Relaxed structures from a DFT study of the gas-phase protolysis Ti(N(CH3)2)3Cp + HI → Ti(N(CH3)2)3I + CpH

They can include metastable forms and fragments. Learned potentials proposed many of the starting structures.

A free molecule (6 C, 18 H, 1 I, 3 N and 1 Ti atoms, singlet), relaxed in ωB97X-D3(BJ):
29
pbc="F F F"
Ti -0.407 -0.331 -0.417
C -0.536 -0.925 2.552
H -1.333 -1.578 2.959
H -0.875 0.118 2.616
H 0.351 -1.037 3.203
N -0.224 -1.265 1.183
C 0.241 -2.63 0.997
H 1.17 -2.821 1.567
H 0.452 -2.825 -0.068
H -0.522 -3.363 1.316
C -2.451 1.315 0.482
H -2.785 0.271 0.611
H -2.519 1.817 1.466
H -3.166 1.8 -0.208
N -1.096 1.356 -0.043
C -0.582 2.689 -0.258
H -0.557 3.264 0.688
H 0.442 2.642 -0.653
H -1.209 3.253 -0.975
C 1.236 0.519 -2.484
H 0.204 0.818 -2.735
H 1.579 -0.161 -3.285
H 1.866 1.429 -2.503
N 1.277 -0.129 -1.183
C 2.594 -0.564 -0.778
H 3.017 -1.293 -1.496
H 3.295 0.29 -0.717
H 2.549 -1.037 0.213
I -2.009 -1.624 -2.05

The products' complex (11 C, 24 H, 1 I, 3 N and 1 Ti atoms, singlet), relaxed in ωB97X-D3(BJ):
40
pbc="F F F"
Ti -0.264 0.7 0.972
C -1.588 1.828 3.131
H -2.651 2.134 3.171
H -1.544 0.739 3.301
H -1.054 2.309 3.971
N -0.986 2.171 1.853
C -1.001 3.584 1.55
H -2.036 3.973 1.52
H -0.447 4.165 2.312
H -0.541 3.767 0.57
C -3.09 -0.372 0.712
H -3.63 -0.444 -0.251
H -3.441 -1.201 1.355
H -3.366 0.58 1.186
N -1.661 -0.431 0.51
C -1.19 -1.651 -0.126
H -0.094 -1.637 -0.242
H -1.627 -1.779 -1.134
H -1.433 -2.543 0.479
C 1.688 2.181 -0.347
H 1.856 2.307 0.737
H 2.616 1.754 -0.772
H 1.537 3.186 -0.786
N 0.546 1.316 -0.59
C 0.238 1.124 -1.989
H 1.111 0.732 -2.542
H -0.06 2.077 -2.466
H -0.589 0.409 -2.102
C 2.273 -3.052 -0.395
H 2.65 -3.156 0.624
C 1.492 -3.926 -1.064
H 1.127 -4.884 -0.687
C 1.193 -3.38 -2.4
H 0.584 -3.881 -3.156
C 1.795 -2.179 -2.532
H 1.77 -1.534 -3.413
C 2.539 -1.855 -1.265
H 3.62 -1.708 -1.443
I 1.482 -0.495 2.538
H 2.178 -0.924 -0.788
